Crystal, Symmetry, Case, Theory, Result
α-tantalum hemicarbide, P-3m1, "Ce dopant on a Ta site (Ce_Ta), 1 out of 18", SCAN+rVV10, "near-Fermi-level density of states (DOS, window half-width ≈ 0.4 eV) 0.394 states/eV per atom"
LaRhGa4SiGe, P4mm, -, rev-vdW-DF2, "near-Fermi-level density of states (DOS, window half-width ≈ 0.4 eV) 0.329 states/eV per atom"
AlZn₇Ba₂, P-4m2, -, PBEsol, "near-Fermi-level density of states (DOS, window half-width ≈ 0.4 eV) 0.627 states/eV per atom"
MnRhCoSi, F-43m, "Ga substituting for Co, 1 in 8", PBEsol, "near-Fermi-level density of states (DOS, window half-width ≈ 0.4 eV) 0.443 states/eV per atom; degree of spin polarisation around E_F 10.64 %; cell spin magnetic moment 39.84 μB; largest single-site spin moment (m_max) 3.322 μB"
Sc₃Sb₂S, P-3m1, -, HSE06, "near-Fermi-level density of states (DOS, window half-width ≈ 0.4 eV) 0.276 states/eV per atom"
Zn₂Ca, P6₃/mmc, "Al dopant on a Zn site (Al_Zn) (6-fold site), 1 out of 24", GAM, "near-Fermi-level density of states (DOS, window half-width ≈ 0.4 eV) 0.495 states/eV per atom"
Ga₂InCa₅, I4/mcm, -, LDA, "near-Fermi-level density of states (DOS, window half-width ≈ 0.4 eV) 0.832 states/eV per atom"
CoIrFe₄Si₂, P-4m2, "Sn dopant on a Si site (Sn_Si), 1 out of 8", r2SCAN, "near-Fermi-level density of states (DOS, window half-width ≈ 0.4 eV) 0.446 states/eV per atom; degree of spin polarisation around E_F -4.62 %; cell spin magnetic moment 41.88 μB; largest single-site spin moment (m_max) 2.904 μB"